Simulation summary

Fe3Pd2 (I4/mmm) | EAM (force field) | lowest optical phonon frequency at Γ (imaginary shown as negative) 124.0 cm^-1
ScInGa2O6 (R3), -3.6% uniaxial strain along [1-100] | PBE | computed electronic band gap 2.91 eV
GeSi9 (I-4m2) | GFN1-xTB (tight binding) | K0 83 GPa
NbCo2 (Fd-3m), -1% biaxial strain in the (111) plane | PBEsol | a-axis lattice constant 6.608 Å | density 9.705 g cm⁻³ | mean nearest-neighbour (NN) spacing 2.462 Å | minimum first-shell distance around Co 2.323 Å | maximum distance from Co to its first-shell neighbors 2.350 Å | strain perpendicular to the (111) plane 0.727 %; vs expt.: unstrained NbCo2 (C15, Fd-3m): a = 6.773 Å (298 K)